First-principles data

| crystal | symmetry | system | functional | result |
|---|---|---|---|---|
| Sc5HfTi2N8 | C2/m | - | r2SCAN | magnetic moment per atom 0.0 μB per atom |
| tetragonal BaMoF<sub>8</sub> | P422, no. 89 | element: F | an NMR calculation (GIPAW in r2SCAN-L, calibrated on measured shifts) | average ¹⁹F chemical shift 215 ppm |
| tetragonal Hf<sub>2</sub>CN(100) slab | I4<sub>1</sub>/amd, no. 141 | - | r2SCAN | specific surface energy 1.8 J m⁻² |
| CaGdCoNi3 | R3m | (10-11) surface | r2SCAN | specific surface energy 1.3 J m⁻² |